Calculated properties

Formula & Symmetry & Theory & Formation energy [eV per atom] & experiment \\
\hline
HgRb & P6$_3$/mmc & r2SCAN & -0.20 & - \\
CrO$_3$ & Ama2 & HSE06 & -1.28 & CrO3 (orthorhombic, Ama2): formation enthalpy = -589.5 kJ/mol (298 K) \\
Li$_2$S$_2$U & I4/mmm & PBE & -1.09 & - \\
LiO$_4$SbZn & C2/m & r2SCAN & -1.74 & - \\
Sc2Ni2In & Cmmm & r2SCAN & -0.54 & - \\
Li2ZnPb & F-43m & r2SCAN & -0.27 & - \\
AgDyS$_2$ & R-3m & vdW-DF3-opt2 & -1.37 & - \\
BiFeO3 & Ima2 & r2SCAN+U & -1.53 & - \\
Ga$_5$MnZr & P4/mmm & r2SCAN & -0.34 & - \\
F$_3$InO$_3$W & R3 & r2SCAN+rVV10 & -2.56 & - \\
KLaO$_6$Ru$_2$ & Imm2 & r2SCAN & -1.92 & - \\
Al$_2$Mg$_5$O$_8$ & R3m & r2SCANh & -3.09 & - \\
GdMg4Tl3 & P4/mmm & r2SCAN & -0.10 & - \\
MoNbO$_6$Sr$_2$ & P-1 & HSE06 & -2.74 & - \\
AuLi$_3$O$_3$ & C2/m & HSE06 & -1.26 & - \\
thortveitite-type Ge$_2$In$_2$O$_7$ & C2/m & PBE & -1.59 & - \\